First-principles data

| crystal | space group | case | method | result |
|---|---|---|---|---|
| TlRbSn2O3 | R-3m | - | r²SCAN | volume 22.6 Å3/atom |
| trigonal In5Ga3Te4Se4 | No. 156 | pressurized to 6 GPa | OFR2 | theoretical E_g (direct) 0.397 eV |